Computed values

amorphous In-Zn oxide (In:Zn = 1:1), O atom (bonded to 3 In; 1.50 Å from the defect) at interstitial H (charge +1; as a hydroxyl; nearest metals Zn at 2.2 Å, Zn at 2.4 Å, Zn at 2.5 Å, In at 2.6 Å and In at 2.7 Å) by LAK on r2SCAN geometries (remark: such values missed their lab check; a learned potential made the glass; includes a lasting rearrangement of the glass) -> C_Q(¹⁷O) 3.68 MHz
amorphous InGaZnO4 of low density (5.24 g/cm³), O atom (bonded to 2 Ga and 1 Zn; 3.42 Å from the defect) at an O vacancy (charge 0; the missing O was bonded to 2 Ga and 1 Zn; nearest metals Ga at 1.7 Å, Ga at 1.8 Å, Zn at 1.9 Å, Zn at 2.9 Å and Zn at 3.6 Å) by LAK on r2SCAN geometries (remark: such values missed their lab check; a learned potential made the glass) -> C_Q(¹⁷O) -3.51 MHz
amorphous oxide with a metal composition of In:Ga:Zn = 2:3:1, O atom (bonded to 1 In, 2 Ga and 1 Zn; 2.56 Å from the defect) at an O vacancy (charge 0; the missing O was bonded to 1 In and 2 Ga; nearest metals Ga at 1.4 Å, Ga at 1.7 Å, In at 2.3 Å, Ga at 3.5 Å and Zn at 3.6 Å) by HSE06 on r2SCAN geometries (remark: such values missed their lab check; a learned potential made the glass) -> C_Q(¹⁷O) 2.87 MHz
amorphous-phase Ga$_{2}$O$_{3}$, O atom (neighbours Ga at 1.82 Å (which has 4 O), Ga at 1.84 Å (4 O), Ga at 2.04 Å (4 O); 2.53 Å from the defect) at an O vacancy holding two H (charge 0; as two H on metals; the missing O was bonded to 3 Ga; nearest metals Ga at 1.8 Å, Ga at 1.8 Å, Ga at 2.5 Å, Ga at 3.1 Å and Ga at 3.5 Å) by HSE06 on r2SCAN geometries (remark: such values missed their lab check; a learned potential made the glass) -> C_Q(¹⁷O) 5.71 MHz, electric-field-gradient (EFG) asymmetry η 0.73
amorphous oxide with a metal composition of In:Ga:Zn = 2:2:1, O atom (bonded to 2 In and 1 Ga at 1.87 to 2.53 Å), quenched structure 5, no defects by r2SCAN with semicore states (remark: such values missed their lab check; a learned potential made the glass) -> C_Q(¹⁷O) 3.42 MHz
amorphous Ga-Zn oxide (Ga:Zn = 1:2), O atom (bonded to 4 Zn at 1.93 to 2.02 Å), defect-free, quenched sample 2 by HSE06 on r2SCAN geometries (remark: such values missed their lab check; a learned potential made the glass) -> C_Q(¹⁷O) -2.57 MHz
amorphous oxide with a metal composition of In:Ga:Zn = 1:1:4, O atom (bonded to 1 In and 3 Zn; 3.30 Å from the defect) at an O vacancy holding one H (charge +1; as H on metal; the missing O was bonded to 1 In, 1 Ga and 1 Zn; nearest metals In at 1.8 Å, Zn at 2.5 Å, Ga at 2.6 Å, In at 3.2 Å and Zn at 3.4 Å) by LAK on r2SCAN geometries (remark: such values missed their lab check; a learned potential made the glass; the sign means little, as η is near 1) -> C_Q(¹⁷O) 1.27 MHz
In-Ga-O in the amorphous phase (In:Ga at. ratio 3:1), O atom (bonded to 2 In and 2 Ga; 3.73 Å from the defect) at interstitial H (charge +1; as a hydroxyl; nearest metals Ga at 2.4 Å, In at 2.5 Å, Ga at 2.5 Å, In at 2.6 Å and In at 3.3 Å) by LAK on r2SCAN geometries (remark: such values missed their lab check; a learned potential made the glass; the sign means little, as η is near 1) -> C_Q(¹⁷O) -2.34 MHz
amorphous In-Ga-Zn oxide (In:Ga:Zn = 1:3:6), O atom (bonded to 2 Ga and 1 Zn; 3.34 Å from the defect) at interstitial H (charge -1; as a hydroxyl; nearest metals Zn at 2.4 Å, Zn at 2.5 Å, Ga at 2.8 Å, Ga at 2.9 Å and Zn at 2.9 Å) by DFT-r2SCAN (remark: such values missed their lab check; a learned potential made the glass; it may ionize in a larger cell; metals trap two of the electrons, and in HSE06 such forms are almost never as stable as charge +1) -> C_Q(¹⁷O) 4.77 MHz, electric-field-gradient (EFG) asymmetry η 0.62
amorphous In-Ga-Zn oxide (In:Ga:Zn = 5:1:3), O atom (neighbours Ga at 1.85 Å (which has 4 O), In at 2.06 Å (4 O), In at 2.14 Å (5 O); 2.52 Å from the defect) at an O vacancy (charge 0; the missing O was bonded to 4 In; nearest metals In at 1.8 Å, In at 2.2 Å, In at 2.3 Å, In at 2.5 Å and In at 3.7 Å) by DFT-r2SCAN (remark: such values missed their lab check; a learned potential made the glass) -> C_Q(¹⁷O) 6.33 MHz, electric-field-gradient (EFG) asymmetry η 0.34
In-Ga-O in the amorphous phase (In:Ga at. ratio 1:2), O atom (bonded to 2 In and 1 Ga at 1.80 to 2.09 Å), quenched structure 2, no defects by HSE06 on r2SCAN geometries (remark: such values missed their lab check; a learned potential made the glass; the sign means little, as η is near 1) -> C_Q(¹⁷O) -4.69 MHz
Ga-Zn-O in the amorphous phase (Ga:Zn at. ratio 1:1), O atom (bonded to 1 Ga and 2 Zn at 1.83 to 1.93 Å), quenched structure 2, no defects by r2SCAN with semicore states (remark: such values missed their lab check; a learned potential made the glass) -> C_Q(¹⁷O) 5.02 MHz
amorphous oxide with a metal composition of In:Ga:Zn = 5:1:6, O atom (bonded to 2 In and 2 Zn; 3.09 Å from the defect) at an O vacancy (charge 0; the missing O was bonded to 2 In and 2 Zn; nearest metals Zn at 2.1 Å, In at 2.3 Å, Zn at 2.3 Å, In at 2.5 Å and Zn at 2.9 Å) by DFT-r2SCAN (remark: such values missed their lab check; a learned potential made the glass; it may ionize in a larger cell) -> C_Q(¹⁷O) -3.18 MHz, electric-field-gradient (EFG) asymmetry η 0.51
amorphous In2O3, O atom (bonded to 4 In at 2.08 to 2.56 Å), defect-free, quenched sample 1 by LAK on r2SCAN geometries (remark: such values missed their lab check; a learned potential made the glass) -> C_Q(¹⁷O) 2.81 MHz
amorphous oxide with a metal composition of In:Ga:Zn = 2:1:3, O atom (bonded to 1 In, 1 Ga and 2 Zn; 3.90 Å from the defect) at interstitial H (charge -1; as a hydroxyl; nearest metals Zn at 2.4 Å, Zn at 2.5 Å, In at 2.6 Å, In at 2.6 Å and In at 2.7 Å) by HSE06 on r2SCAN geometries (remark: such values missed their lab check; a learned potential made the glass; metals trap two of the electrons, and in HSE06 such forms are almost never as stable as charge +1; includes a lasting rearrangement of the glass) -> C_Q(¹⁷O) 2.24 MHz
In-Zn-O in the amorphous phase (In:Zn at. ratio 1:2), O atom (bonded to 1 In and 3 Zn; 2.86 Å from the defect) at interstitial H (charge +1; as a hydroxyl; nearest metals Zn at 2.4 Å, Zn at 2.6 Å, Zn at 2.6 Å, Zn at 2.6 Å and Zn at 2.7 Å) by HSE06 on r2SCAN geometries (remark: such values missed their lab check; a learned potential made the glass; the structure isn't a minimum in HSE06) -> C_Q(¹⁷O) -2.12 MHz
In-Zn-O in the amorphous phase (In:Zn at. ratio 1:3), O atom (bonded to 2 In and 1 Zn; to 2 In and 2 Zn without the defect; 2.23 Å from the defect) at an O vacancy (charge +2; the missing O was bonded to 2 In and 2 Zn; nearest metals Zn at 1.8 Å, Zn at 2.4 Å, In at 2.6 Å, Zn at 2.6 Å and In at 2.7 Å) by LAK on r2SCAN geometries (remark: such values missed their lab check; a learned potential made the glass) -> C_Q(¹⁷O) 3.85 MHz
amorphous oxide with a metal composition of In:Ga:Zn = 1:4:1, O atom (bonded to 2 In and 1 Ga at 1.87 to 2.15 Å), quenched structure 1, no defects by r2SCAN with semicore states (remark: such values missed their lab check; a learned potential made the glass) -> C_Q(¹⁷O) 4.26 MHz
amorphous oxide with a metal composition of In:Ga:Zn = 2:1:1, O atom (bonded to 1 In, 1 Ga and 1 Zn; 2.93 Å from the defect) at an O vacancy holding two H (charge +2; as one H on metal and a hydroxyl; the missing O was bonded to 4 In; nearest metals In at 2.0 Å, In at 2.3 Å, In at 2.4 Å, In at 2.7 Å and In at 3.6 Å) by DFT-r2SCAN (remark: such values missed their lab check; a learned potential made the glass) -> C_Q(¹⁷O) 2.29 MHz, electric-field-gradient (EFG) asymmetry η 0.62
amorphous oxide with a metal composition of In:Ga:Zn = 4:2:3, O atom (bonded to 3 In; to 3 In and 1 Zn without the defect; 2.69 Å from the defect) at interstitial H (charge -1; as H on metal; nearest metals Zn at 1.6 Å, In at 1.9 Å, In at 2.4 Å, In at 3.1 Å and In at 3.2 Å) by HSE06 on r2SCAN geometries (remark: such values missed their lab check; a learned potential made the glass; usually not the lowest form at this charge; includes a lasting rearrangement of the glass; the sign means little, as η is near 1) -> C_Q(¹⁷O) -3.97 MHz
amorphous oxide with a metal composition of In:Ga:Zn = 3:1:1, O atom (bonded to 3 In and 1 Zn; 2.85 Å from the defect) at interstitial H (charge -1; as H on metal; nearest metals Ga at 1.7 Å, In at 1.8 Å, Zn at 2.7 Å, In at 3.2 Å and In at 3.3 Å) by LAK on r2SCAN geometries (remark: such values missed their lab check; a learned potential made the glass; usually not the lowest form at this charge) -> C_Q(¹⁷O) -1.52 MHz
Ga-Zn-O in the amorphous phase (Ga:Zn at. ratio 2:1), O atom (bonded to 1 Ga and 2 Zn; 3.00 Å from the defect) at an O vacancy holding two H (charge +2; as one H on metal and a hydroxyl; the missing O was bonded to 3 Ga; nearest metals Ga at 1.6 Å, Ga at 2.0 Å, Ga at 2.3 Å, Zn at 3.1 Å and Ga at 3.2 Å) by LAK on r2SCAN geometries (remark: such values missed their lab check; a learned potential made the glass) -> C_Q(¹⁷O) 5.12 MHz
amorphous In-Zn oxide (In:Zn = 5:1), O atom (bonded to 2 In and 2 Zn; 3.95 Å from the defect) at interstitial H (charge +1; as a hydroxyl; nearest metals In at 2.6 Å, In at 2.7 Å, In at 2.7 Å, In at 2.8 Å and In at 3.0 Å) by LAK on r2SCAN geometries (remark: such values missed their lab check; a learned potential made the glass; the sign means little, as η is near 1) -> C_Q(¹⁷O) -1.48 MHz
In-Ga-O in the amorphous phase (In:Ga at. ratio 1:1), O atom (bonded to 3 In and 1 Ga at 1.93 to 2.43 Å), quenched structure 2, no defects by DFT-r2SCAN (remark: such values missed their lab check; a learned potential made the glass) -> C_Q(¹⁷O) -4.14 MHz, electric-field-gradient (EFG) asymmetry η 0.41